Simulation summary

crystal, case, method, remark, "transition-state destabilization relative to the clean surface, both energies referenced to the gas (positive = less stable) [eV]"
"conversion of adsorbed Mo((CH3)3CN)2(N(CH3)2)2 into Mo((CH3)3CN)2(CH3NCH2)(N(CH3)2) and an H atom, both adsorbed, on molybdenum (321) precovered by 16.2 B atoms per square nanometre", 1.67 nm² cell, RPBE//rev-vdW-DF2, "the barrier may be far too high, as the path may not begin at the reactant's lowest pose; only an estimate, as no saddle converged; the clean surface's value is doubtful", 0.69
HCOOH* → COOH* + H* on Ir(111) precovered with 1.9 hfac nm⁻², "1.61 nm² cell, hfac: hexafluoroacetylacetonate", r2SCAN+rVV10//rev-vdW-DF2, the same calculation in rev-vdW-DF2 missed its lab check on clean surfaces' barriers; the clean surface's cell may differ in width, -0.04
reaction Ni(Me-amd)2* → Ni(CH3NC(CH3)NCH2)(Me-amd)* + H* on Al/Ni-terminated NiAl(110) precovered with 2.4 Me-amd per nm², "1.64 nm² cell, Me-amd: N,N'-dimethylacetamidinate", optB88-vdW//rev-vdW-DF2, the same calculation in rev-vdW-DF2 missed its lab check on clean surfaces' barriers; it binds differently on the clean surface, 1.74
the reaction CH3OH* → CH3* + OH* on Ru(10-15) precovered with 1.8 (Cp) per nm², 1.69 nm² cell, rev-vdW-DF2, this method missed its lab check on clean surfaces' barriers; the clean surface was searched harder than the layer; the clean surface's cell may differ in width, 0.46
reaction Co(Me-amd)2* + H* → Co(Me-amd)* + HMe-amd* on Co/Si-terminated CoSi(100) precovered with 10.2 H per nm², "1.56 nm² cell, HMe-amd: N,N'-dimethylacetamidine, Me-amd: N,N'-dimethylacetamidinate", r2SCAN+rVV10//rev-vdW-DF2, the same calculation in rev-vdW-DF2 missed its lab check on clean surfaces' barriers; the energy of spin polarization is rev-vdW-DF2's; the clean surface was searched harder than the layer; DFT didn't follow the whole path; the slab's lower magnetic state isn't used; the clean surface's cell may differ in width; it binds differently on the clean surface, 1.97
the reaction Ti(N(CH3)2)2Cl2* → Ti(N(CH3)2)2Cl* + Cl* on Al-terminated Al3Ti(110) precovered with 17.9 Ti per nm², 1.4 nm² cell, rev-vdW-DF2, this method missed its lab check on clean surfaces' barriers; the surface itself rearranges; the program warned about an electronic state; the layer rearranges into a lower form than its reference, -4.12
decomposition of surface-bound Rh(CH2CHCH2)3 to surface-bound Rh(CH2CHCH2)2(CH2CHCH) and H on Rh(211) with 7.9 coadsorbed NH per nm², 1.78 nm² cell, r2SCAN+rVV10//rev-vdW-DF2, "the same calculation in rev-vdW-DF2 missed its lab check on clean surfaces' barriers; the layer rearranges into a higher form than its reference, and a lower one may exist; the barrier may be too low, as DFT didn't follow the whole path; the slab's lower magnetic state isn't used; it binds differently on the clean surface", 3.28
"SiH3CH3* → SiH2CH3* + H* on F-precovered, Si-terminated NbSi2(10-12) (16.3 F/nm²)", 1.53 nm² cell, rev-vdW-DF2, "this method missed its lab check on clean surfaces' barriers; the layer has a lower arrangement that the search missed; the surface itself rearranges; the layer rearranges into a higher form than its reference, and a lower one may exist; may include a further rebuilding of the surface; it binds differently on the clean surface", 2.06
"*Si3H8 + *Cl → *SiH3SiH2SiH2 + *HCl on tetragonal MoSi2(112), Si-terminated, with 8.1 Cl/nm² preadsorbed", 1.24 nm² cell, rev-vdW-DF2, "this method missed its lab check on clean surfaces' barriers; the layer has a lower arrangement that the search missed; the barrier may be too high, as the path starts above the reactants' lowest state; the surface itself rearranges; the layer rearranges into a higher form than its reference, and a lower one may exist; may include a further rebuilding of the surface", 1.90
reaction Al(CH3)3* → Al(CH3)2* + CH3* on Al-terminated γ-TiAl(110) precovered with 8.8 Cl per nm², 1.37 nm² cell, rev-vdW-DF2, this method missed its lab check on clean surfaces' barriers; the layer has a lower arrangement that the search missed; the surface itself rearranges; counts from the reactant's rearranged layer; the search may have missed a lower arrangement of the layer; may include a further rebuilding of the surface; the layer is metastable; it binds differently on the clean surface, 0.61
"N(CH3)2* → CH3NCH2* + H* on O-precovered, Si-terminated Mo3Si(110) (11.8 O/nm²)", 1.35 nm² cell, RPBE//rev-vdW-DF2, the layer has a lower arrangement that the search missed; the surface itself rearranges, -0.19
reaction SiH3CH3* → SiH2CH3* + H* on Si-terminated MnP-type RhSi(011) (axes b < a < c) precovered with 8.8 Cl per nm², 1.58 nm² cell, optB88-vdW//rev-vdW-DF2, the same calculation in rev-vdW-DF2 missed its lab check on clean surfaces' barriers; it binds differently on the clean surface, 0.40
"elementary step SiCl4(ads) → SiCl3(ads) + Cl(ads) on CH2CHCH2-precovered (2.9 nm⁻²) δ-Ni2Si(100) with Ni termination, indexed in the b < a < c setting", 1.05 nm² cell, rev-vdW-DF2, "this method missed its lab check on clean surfaces' barriers; the layer rearranges into a higher form than its reference, and a lower one may exist; it binds differently on the clean surface; the clean surface's value is doubtful", 1.03
"SiH3N(CH3)2* → N(CH3)2* + SiH3* on Co-precovered, Si-terminated CoSi2(111) (5.4 Co/nm²)", 1.12 nm² cell, RPBE//rev-vdW-DF2, it binds differently on the clean surface; the clean surface's value is doubtful, -1.11
the reaction Ru(acac)3* → Ru(acac)2* + acac* on Al-terminated RuAl(100) precovered with 2.5 CH3 per nm², "1.61 nm² cell, acac: acetylacetonate", r2SCAN+rVV10//rev-vdW-DF2, the same calculation in rev-vdW-DF2 missed its lab check on clean surfaces' barriers; the clean surface's value is doubtful; DFT didn't follow the whole path, -0.50
Ti(CH3CH(CH3)O)4* → Ti(CH3CH(CH3)O)3* + CH3CH(CH3)O* on Si-terminated C54-TiSi2(111) with 7.7 Cl nm⁻² preadsorbed, 1.82 nm² cell, optB88-vdW//rev-vdW-DF2, "the same calculation in rev-vdW-DF2 missed its lab check on clean surfaces' barriers; the surface itself rearranges; the layer rearranges into a higher form than its reference, and a lower one may exist; may include a further rebuilding of the surface; it binds differently on the clean surface", 0.47
reaction Pt(CH3)2(CO)2* → Pt(CH3)2(CO)* + CO* on Si-terminated PtSi(011) (axes b < a < c) precovered with 17.7 Pt per nm², 1.58 nm² cell, r2SCAN+rVV10//rev-vdW-DF2, the same calculation in rev-vdW-DF2 missed its lab check on clean surfaces' barriers; the clean surface's value is doubtful, -1.44
"dissociation of adsorbed WCl6 into adsorbed WCl5 and Cl on I-covered, Si-terminated tetragonal WSi2(112) (4.8 I nm⁻²)", 1.24 nm² cell, RPBE//rev-vdW-DF2, "the saddle has no imaginary mode on a rigid slab; the layer rearranges into a higher form than its reference, and a lower one may exist; it binds differently on the clean surface", 2.86
reaction Ni(dmap)2* → Ni(dmap)* + dmap* on Ni/Si-terminated NiSi(111) precovered with 13.0 Si per nm², "1.54 nm² cell, dmap: 1-dimethylamino-2-propoxide", RPBE//rev-vdW-DF2, the search may have missed a lower arrangement of the layer; the clean surface was searched harder than the layer; it binds differently on the clean surface; the clean surface's cell may differ in width, 2.66
reaction Ta((CH3)3CN)* → Ta* + (CH3)3CN* on Al-terminated Al3Ta(110) precovered with 17.2 Al per nm², 1.4 nm² cell, RPBE//rev-vdW-DF2, "the barrier may be far too high, as the path may not begin at the reactant's lowest pose; the surface itself rearranges; a lower path, on which other bonds change too, may exist; the clean surface was searched harder than the layer; only an estimate, as no saddle converged", 0.58
dissociation of adsorbed SiH2Cl2 into adsorbed SiHCl2 and adsorbed H on the Si-terminated (011) surface of IrSi (b < a < c setting) precovered with 10.2 F per nm², 1.57 nm² cell, RPBE//rev-vdW-DF2, the layer has a lower arrangement that the search missed; the surface itself rearranges; counts from the reactant's rearranged layer; the search may have missed a lower arrangement of the layer; may include a further rebuilding of the surface; it binds differently on the clean surface, 1.19